AgPdY2 [P4/mmm]; MACE-MPA-0 (machine-learned potential); bulk modulus K 71 GPa
ordered In0.5Ga0.5Se [R3m]; PBEsol; bulk modulus K 53 GPa
SrGeAs2O8 [C2/m]; PBEsol; bulk modulus K 68 GPa
Ti6CuTe2 [P-62m]; PET-OMAD-S (machine-learned potential); bulk modulus K 122 GPa
Nb6PtSn [Pm-3]; PET-MAD-S 1.6 (machine-learned potential); bulk modulus K 160 GPa
AgRu3Si4Yb2 [C222]; PBEsol; bulk modulus K 139 GPa
Al3CuPtRh [Pmm2]; PBEsol; bulk modulus K 139 GPa
cubic boron arsenide; r2SCAN; bulk modulus K 142 GPa; vs experimental value: bulk modulus = 148 GPa (cubic)